Calculated properties

formula, symmetry, functional, result
Sr2CaAl2P4, C2/m, r²SCAN, average Bader volume of Sr 20.2 Å^3; average Bader volume of Ca 13.2 Å^3; average Bader volume of Al 6.5 Å^3; average Bader volume of P 35.9 Å^3
intermetallic Sc2Co5Zn5, "Pmmm, no. 47", r²SCAN, average Bader volume of Sc 11.8 Å^3; average Bader volume of Co 14.9 Å^3; average Bader volume of Zn 14.4 Å^3
BaAt2, "P-62m, no. 189", r2SCAN+rVV10, average Bader volume of Ba 29.7 Å^3; average Bader volume of At 52.3 Å^3
intermetallic Cs3Au3Tl, "C2/m, no. 12", r²SCAN, average Bader volume of Cs 39.2 Å^3; average Bader volume of Au 37.8 Å^3; average Bader volume of Tl 31.2 Å^3
Ag4Au8Ga, Pmm2, r²SCAN, average Bader volume of Ag 16.6 Å^3; average Bader volume of Au 19.6 Å^3; average Bader volume of Ga 16.4 Å^3
CaIr2Si2, P4/nmm, r²SCAN, average Bader volume of Ca 12.4 Å^3; average Bader volume of Ir 24.6 Å^3; average Bader volume of Si 11.0 Å^3
Tb3Rh4Ge13, Pm-3n, r²SCAN, average Bader volume of Tb 16.2 Å^3; average Bader volume of Rh 18.1 Å^3; average Bader volume of Ge 18.4 Å^3
RbCuHfTeS2, Cmcm, r2SCAN+rVV10, average Bader volume of Rb 28.3 Å^3; average Bader volume of Cu 13.5 Å^3; average Bader volume of Hf 13.2 Å^3; average Bader volume of Te 37.4 Å^3; average Bader volume of S 30.4 Å^3